Calculated properties

r2SCAN+rVV10 gives InMe3 adsorbed on fluorinated monoclinic ZrO2(-111), with 18.0 F per nm² (molecular adsorption, coverage 0.75 nm⁻²) (remark: partly dissociated, with a bond stretched by over 18%; the surface is metastable, as it has a lower form; at best metastable, as a reacted form is lower in r2SCAN+rVV10; a bond of the surface opens) a minimum C-Zr distance between adsorbate C and surface Zr of 2.33 angstrom, a minimum In-F distance between adsorbate In and surface F of 2.28 angstrom, a largest change in In–C bond distance upon adsorption of 0.545 angstrom and a largest change in C–H bond distance upon adsorption of 0.012 angstrom.